- bismuth in the (001) face of silicon with the arsenic chemical potential set to Δμ = −0.06 eV: r2SCAN meta-GGA γ 0.476 J/m², potential for clearing -0.960 eV, chemical-potential margin to the nearest phase boundary 0.90 eV, energy of segregation -1.97 eV